First-principles data

According to B2GP-PLYP-D3(BJ)//ωB97X-D3(BJ), gaseous Rh(MeCp) (name: (methylcyclopentadienyl)rhodium) (remark: not checked against measurements) has a first adiabatic ionization energy of 6.16 eV, an electron affinity at the fixed neutral geometry of 0.59 eV, an EA (adiabatic) of 0.62 eV and an E(neutral) − E(anion) at the anion's equilibrium geometry of 0.67 eV.

According to r2SCAN+rVV10, P21/c ZrO2 containing clusters of neighboring substitutional Ge atoms at an overall cation fraction of 12.5% (Zr28Ge4O64 periodic cell, no epitaxial constraint, relaxed lattice) (remark: the monoclinic phase is strongly distorted) has an εr^S (static, mean) of 20.4, a smallest principal component of the clamped static dielectric tensor of 17.0, a second-largest principal static permittivity at constant strain of 20.9 and a highest principal static relative permittivity at constant strain of 23.2.

At the r2SCAN level, a Ga atom (neighbours O at 1.84, 1.88, 1.90 and 1.92 Å; nearest metal Ga at 3.02 Å; 6.54 Å from the defect) at an O vacancy (charge +1; the missing O was bonded to 3 Ga; nearest metals Ga at 1.5 Å, Ga at 2.2 Å, Ga at 2.6 Å, Zn at 3.3 Å and Ga at 3.3 Å) in Ga-Zn-O in the amorphous phase (Ga:Zn at. ratio 2:1) (remark: a learned potential made the glass; this form is never the stable one in HSE06) shows an integrated s spin density within the atom's PAW sphere of 0.008 electrons, a p-orbital spin population in the atom's PAW sphere of 0.007 electrons and a nd↑ − nd↓ in the atom's PAW sphere of 0.001 electrons.

At the r2SCAN + T-matrix and Boltzmann transport level, substitutional Sb on the Ga site in beta-Ga2O3 (octahedral Ga site, neutral charge state, defect concentration 1 × 10²⁰ cm⁻³, directionally averaged) (remark: this method missed its lab check) shows a κph at T = 200 K of 19.6 W/mK, a κph at T = 400 K of 10.4 W/mK and a κph at T = 600 K of 7.25 W/mK.

At the rev-vdW-DF2 level, an ordered monolayer of the carboxylic acid C13H26O2 (R-COOH → RCOO* + H*, R = dodecyl, H* on a surface anion) on bare monoclinic HfO2(001) (2.53 molecules per nm², 2 per cell) (remark: this kind of calculation missed its lab check; such changes were mostly too negative; includes a rearrangement of the surface) shows a WF shift vs. uncoated substrate (flat-band vacuum-level step) of -1.75 eV.

At the r2SCAN+rVV10 level, a free-standing (011) film of 8 cation layers cut from polar orthorhombic (Pca21) Hf0.5Zr0.5O2 (polar axis c, Hf and Zr in alternate planes, with 2 × (OH⁻ added on the positive face and H⁺ added on the negative face) per 37 Å² cell) (remark: not checked against measurements) shows a d_1,2 (cation layers numbered from the P+ surface) of 1.523 Å, a d_2,3 (cation layers numbered from the P+ surface) of 1.849 Å, a d_3,4 (cation layers numbered from the P+ surface) of 1.701 Å, a d_4,5 (cation layers numbered from the P+ surface) of 1.717 Å, a d_5,6 (cation layers numbered from the P+ surface) of 1.707 Å and a d_6,7 (cation layers numbered from the P+ surface) of 1.811 Å.

At the transition-state theory on HSE06-D3(BJ)//r2SCAN+rVV10 level, the reaction [C6H6N]* + Hf(NMe2)4 → NMe2* + [C6H6N]Hf(NMe2)3 (Hf(NMe2)4 = tetrakis(dimethylamido)hafnium) at a full inhibitor layer of aniline (bound by aniline + OH* → C6H6N* + H2O; 4.3 per nm²), less one molecule per cell, on amorphous InGaZnO4 with 6.9×10¹⁴ OH/cm² (10 Pa gas pressure, 1.16 nm² cell) (remark: not checked against measurements; its electronic state is in doubt; may be too low, as electrons probably enter the slab's coarsely sampled conduction band; one patch of a glass that a learned potential made; the slab has a lower form; with estimated vibrations) shows a log10 of the forward rate constant from the adsorbed state (s⁻¹) at 250 °C of -20.4.

According to HISS, V_N defect in the interface region of Al2O3 on GaN(0001) (GaN side of interface 2, the N-face (000-1) of GaN facing Al2O3, 6.1 Å in, 4 Ga neighbours) (remark: one site in one model; a metastable level in HSE06; not converged with the cell's size; the same calculation in HSE06 missed its lab check) has a Fermi level position above the GaN VBM where the stable charge state changes between +3 and +2 of 1.20 eV.

According to G₀W₀@r2SCAN + r2SCAN relaxation energies, S on F's site in CaF2 [Fm-3m] (remark: an unsure finite-size correction; the carriers may be the host's own; a charge may not be stable; the host's gap may be too narrow; not converged with the cell's size; not checked against measurements) has a trap level Et − Ev (3+/5+) of 1.99 eV.

At the harmonic transition-state theory on RPBE//rev-vdW-DF2 level, the reaction Hf(NH)Cl3* → HfCl3* + NH* on Hf/N-terminated HfN(100) (remark: the program warned about an electronic state; only an estimate, as no saddle converged) shows a log10 of the reverse reaction rate per site in s⁻¹ at unit coverages and 300 °C of 7.7.

At the optB88-vdW//rev-vdW-DF2 level, the surface reaction AlH(CH3)2(ads) → Al(CH3)2(ads) + H(ads) on NiAl(110) (Al/Ni termination, Al precoverage 12.8 nm⁻²) (periodic surface cell of 0.94 square nanometres) (remark: this method puts whole depositions too far uphill; an adsorbed state may be short-lived) shows a reaction energy with each species adsorbed separately of 0.27 eV.

At the r2SCAN+rVV10 on rev-vdW-DF2 geometries level, an ordered monolayer of the thiol C6HF5S (R-SH → RS* + H*, R = pentafluorophenyl, H* on a surface anion) on unfunctionalized Cu2O(111) (coverage 2.15 molecules nm⁻², 2 per surface cell) (remark: not checked against measurements; a non-stoichiometric surface may be more stable; includes a rearrangement of the surface) shows an energy of reaction per attached molecule starting from the unfunctionalised substrate and the gas (negative if downhill) of -2.57 eV.